First-principles data

At the ωB97M-V/SMD//B3LYP-D4 level, the aqueous cleavage of the Si-N bond of SiF3-N(SiH3)2 (a cluster model of silicon nitride) by H3PO4 (1 further explicit water, etchant at 1 mol/L, associative path) (remark: this method missed its lab check; ωB97M-V's Si-N barriers are far below those from measured etch rates) shows a gas-phase electronic energy component of the Gibbs free energy of activation at 25 °C of -38.3 kJ mol⁻¹, a contribution of implicit solvation to the free energy of activation at 25 °C of 18.0 kJ mol⁻¹, a ΔZPVE term in ΔG‡ (25 °C) of 2.4 kJ mol⁻¹, a ΔH‡_thermal (25 °C, excl. ZPE) of -4.1 kJ mol⁻¹ and an entropy correction (-TΔS) to the Gibbs activation energy at 25 °C of 64.5 kJ mol⁻¹.
At the ωB97M-V/SMD//B3LYP-D4 level, the aqueous cleavage of the Si-N bond of Si(NHSiH3)2F-NHSiH3 (a cluster model of silicon nitride) by acetic acid (3 further explicit waters, etchant at 1 mol/L, associative path) (remark: this method missed its lab check; ωB97M-V's Si-N barriers are far below those from measured etch rates) shows a gas-phase electronic energy component of the Gibbs free energy of activation at 25 °C of -17.6 kJ mol⁻¹, a contribution of implicit solvation to the free energy of activation at 25 °C of 9.3 kJ mol⁻¹, a ΔZPVE term in ΔG‡ (25 °C) of 6.6 kJ mol⁻¹, a ΔH‡_thermal (25 °C, excl. ZPE) of -0.1 kJ mol⁻¹ and an entropy correction (-TΔS) to the Gibbs activation energy at 25 °C of 56.1 kJ mol⁻¹.
According to ωB97M-V/SMD//B3LYP-D4, water-induced Ge–Si bond scission in aqueous Ge(SiH₃)(OH)₂-SiH₃ (a molecular model of SiGe) (in neat water with 2 additional explicit waters, direct route without adduct formation) (remark: this method missed its lab check; ωB97M-V's barriers for Ge and SiGe are far above those from measured etch rates) has a gas-phase electronic energy component of the Gibbs free energy of activation at 25 °C of 119.0 kJ mol⁻¹, a contribution of implicit solvation to the free energy of activation at 25 °C of -3.6 kJ mol⁻¹, a ΔZPVE term in ΔG‡ (25 °C) of 3.3 kJ mol⁻¹, a ΔH‡_thermal (25 °C, excl. ZPE) of -2.9 kJ mol⁻¹ and an entropy correction (-TΔS) to the Gibbs activation energy at 25 °C of 48.0 kJ mol⁻¹.